Calculated properties

When Au3PdCu4Sn4 (space group Amm2) (-1.5% uniaxial strain along [100]) is calculated with DFT (PBEsol), the lattice constant a is 5.595 Å, the lattice parameter b is 5.684 Å, the length of lattice vector c is 13.01 Å, the ρ is 11.45 g/cm3, the average nearest-neighbour interatomic distance is 2.655 Å and the shortest Sn nearest-neighbour distance is 2.666 Å.

We ran DFT (PBEsol) on Ta2O5 (space group Pmmn) (+1.5% uniaxial strain along [001], other dimensions held) (remark: doubtful) and found that its harmonic mean of the directional hole effective masses is 2.268 m₀.